Q: What does SevenNet-l3i5 (machine-learned potential) give for fluorite CaF2 (applied [001]–[110] shear of +4.5%)?
A: The energy relative to the unstrained cell is 2.494 meV/atom and the shear stress is 1.272 GPa.